HfZrN2 (P4/mmm) by PET-OMAD-S (machine-learned potential) → E_form -1.96 eV atom⁻¹
Bi2Sb4Se2Te7 (Cm, #8), free-standing 2D crystal, 1 layer by PBE+D3 (remark: doubtful: it includes the strain energy of another functional's geometry) → E_form -0.12 eV atom⁻¹
BiSbTe3 (P2_1/m, #11), free-standing 2D crystal, 1 layer by PET-MAD-S 1.6+D3(BJ) (machine-learned potential) → E_form -0.16 eV atom⁻¹
Pt2GeSi (Pmn2_1, #31) by DFT-LDA → E_form -0.62 eV atom⁻¹
PtPd2NiSi4 (Pm, #6) by r2SCAN+rVV10 (remark: doubtful: it includes the strain energy of another functional's geometry) → E_form -0.55 eV atom⁻¹
RhTaO4 (I4_1md, #109) by r2SCAN meta-GGA → E_form -2.21 eV atom⁻¹
MgHfO3 (C2/m, #12) by DFT (PBEsol) → E_form -3.24 eV atom⁻¹
Sn2SSe (R-3m, #166) by optB86b-vdW (remark: doubtful: it includes the strain energy of another functional's geometry) → E_form -0.52 eV atom⁻¹
chalcopyrite CuTlSe2 by PBE+D3(BJ) (remark: doubtful: it includes the strain energy of another functional's geometry) → E_form -0.18 eV atom⁻¹ [measured: formation enthalpy -97.91 kJ/mol (298 K, EMF)]
TaNb3AsP3 (Pmm2, #25) by PET-MAD-S 1.6 (machine-learned potential) → E_form -1.00 eV atom⁻¹
Pd3RuPt2Si3 (Amm2, #38) by DFT (PBEsol) → E_form -0.65 eV atom⁻¹
VSnS4 (P2/m, #10), free-standing 2D crystal, 1 layer by PBE+D3(BJ) → E_form -0.56 eV atom⁻¹